compound & space group & functional & result \\
\hline
Ca3Ni7C2 & R-3m & DFT (r2SCAN) & (ρλ)_max (worst transport axis) 36.0 ×10⁻¹⁶ Ω m² \\
BaZn$_{3}$Sn$_{3}$ & R$\bar{3}$m & DFT (r2SCAN) & ε$_{2}$^inter(3 eV) 23; ε$_{2}$^inter(5 eV) 4.5 \\
Sc$_{2}$PtGa$_{3}$ & P3m1 & DFT (r2SCAN) & enthalpy of formation -0.9 eV atom⁻¹ \\
K$_{6}$IrF$_{12}$ & R$\bar{3}$ & DFT (r2SCAN) & site-resolved magnetic moment (Ir) 0.95 Bohr magnetons \\